DFT results

Q: What does r²SCAN give for AlGeTaO6(110) in P42nm?
A: The specific surface energy is 1.15 J m⁻².

Q: What does r²SCAN give for YBiO4(110) in P2/c?
A: The specific surface energy is 1.02 J m⁻².

Q: What does r²SCAN give for ordered CsGe0.5Si0.5(112) in I-4c2 (remark: may be polar)?
A: The specific surface energy is 0.24 J m⁻².

Q: What does r²SCAN give for the (221) facet of cobalt dioxide (CoO2) in Pbcn?
A: The specific surface energy is 1.40 J m⁻².

Task: estimate the r2SCAN+rVV10 result for the (11-20) surface of KLiZn2As2 in P-3m1.
Answer: specific surface energy 0.60 J m⁻²

Task: estimate the GGA-PBEsol result for Ge2Te3(01-18) in R-3m.
Answer: specific surface energy 0.25 J m⁻²

Task: estimate the r²SCAN result for TaNb2Mo3(12-32) in P-3m1.
Answer: specific surface energy 3.07 J m⁻²

Task: estimate the r²SCAN result for the (10-17) surface of MgSi(BO3)2 in R-3.
Answer: specific surface energy 1.10 J m⁻²

Q: What does r²SCAN give for AuSi2P3(101) in Imm2?
A: The specific surface energy is 0.83 J m⁻².

Task: estimate the r²SCAN result for WTc4Si3(211) in I4/mcm.
Answer: specific surface energy 2.31 J m⁻²

Q: What does r²SCAN give for LiGaNbN3(201) in P21?
A: The specific surface energy is 1.26 J m⁻².

Task: estimate the r²SCAN result for RuAl3(114) in I4/mmm.
Answer: specific surface energy 0.99 J m⁻²

Q: What does r²SCAN give for CaPdO3(130) in Cmcm?
A: The specific surface energy is 1.31 J m⁻².

Q: What does r²SCAN give for the (211) surface of Zr6In2N in Fm-3m?
A: The specific surface energy is 1.72 J m⁻².

Task: estimate the r²SCAN result for V6IrSi(114) in P-4m2.
Answer: specific surface energy 2.99 J m⁻²

Task: estimate the r²SCAN result for NdMnB4(110) in Pbam.
Answer: specific surface energy 2.41 J m⁻²

Task: estimate the r2SCAN+rVV10 result for MgBe4Se5(100) in P21.
Answer: specific surface energy 0.60 J m⁻²

Q: What does r²SCAN give for the (031) surface of K5Te in Pmmn (remark: perhaps lowered by a distortion)?
A: The specific surface energy is 0.11 J m⁻².

Task: estimate the r²SCAN result for the (100) surface of Sn4Sb in I41/a.
Answer: specific surface energy 0.28 J m⁻²

Task: estimate the r²SCAN result for NaBaBr3(010) in Cmcm.
Answer: specific surface energy 0.26 J m⁻²

Q: What does r²SCAN give for Tl2Pb2Zr2TaNbO12(001) in Pm (remark: perhaps lowered by a distortion)?
A: The specific surface energy is 0.80 J m⁻².

Task: estimate the r2SCAN+rVV10 result for In4Se3S2(20-1) in C2/m.
Answer: specific surface energy 0.36 J m⁻²

Task: estimate the r²SCAN result for Hf2TiNb3O9N3(100) in P21.
Answer: specific surface energy 1.38 J m⁻²

Q: What does r2SCAN+rVV10 give for LiIn2S4(211) in Fd-3m?
A: The specific surface energy is 0.28 J m⁻².